{"formula": "BeCdHg2Te4", "sg": "P-42m", "xc": "DFT-PBEsol", "remark": "doubtful", "c-axis κ_lat at 300 K [W/m·K]": 1.513}
{"formula": "Mg2Al2Te4Se", "sg": "P-3m1", "case": "+1% uniaxial strain along [1-100]", "xc": "vdW-DF", "V/N [A^3/atom]": 31}
{"formula": "Ba2SrAl2O6", "sg": "C2/m", "xc": "SevenNet-0 (machine-learned potential)", "heat of formation [eV/atom]": -2.7}
{"formula": "hexagonal AlPdY", "sg": "P-62m, no. 189", "xc": "DFT-HSE06", "V/N [A^3/atom]": 20}
{"formula": "ZrNbN2", "sg": "P-6", "case": "on the lattice of ZrWN2", "xc": "optB86b-vdW", "electronic density of states near the Fermi level (within about 0.4 eV) [states/eV per atom]": 0.419}
{"formula": "ordered CuLuS0.5Te1.5", "sg": "C2, no. 5", "xc": "DFT-r2SCAN", "remark": "without LO-TO splitting", "highest phonon wavenumber at q = 0 (without LO–TO splitting) [cm⁻¹]": 362}
{"formula": "InRuSc2", "sg": "P4/mmm, no. 123", "case": "pressure: 1 GPa", "xc": "PET-OMAD-S (machine-learned potential)", "minimum optical phonon frequency ω_min at the Γ point (imaginary modes negative) [cm⁻¹]": 114.7}
{"formula": "A15 Ta", "xc": "DFT-r2SCAN", "compression modulus [GPa]": 206, "experiment": "Ta (phase not stated): bulk modulus = 200 GPa (measurement temperature between 1 and 300 K)"}
{"formula": "Au8HfW", "sg": "Cmmm, no. 65", "xc": "DFT-HSE06", "theoretical Eg [eV]": 0.0}
{"formula": "AlCa2O6Ta", "sg": "Fm-3m, no. 225", "xc": "DFT-r2SCAN", "heat of formation [eV/atom]": -3.4}
{"formula": "HIOTh", "sg": "R-3m, no. 166", "xc": "LDA (VWN)", "theoretical Eg [eV]": 2.5}
{"formula": "ordered Ga0.25Sc0.5Al0.25N", "sg": "Pmmm, no. 47", "xc": "SevenNet-0 (machine-learned potential)", "V/N [A^3/atom]": 10}
{"formula": "CaCuAl", "sg": "I4/mmm", "xc": "DFT (LDA)", "V/N [A^3/atom]": 20}
{"formula": "Ta2Sn", "sg": "I4/mmm", "xc": "DFT-r2SCAN", "heat of formation [eV/atom]": 0.0}
{"formula": "CsGaSe4Zn2", "sg": "I222, no. 23", "xc": "TM", "theoretical lowest direct bandgap [eV]": 1.871}
{"formula": "L12 Rh3Ta", "xc": "PET-OMat-S (machine-learned potential)", "heat of formation [eV/atom]": -0.6}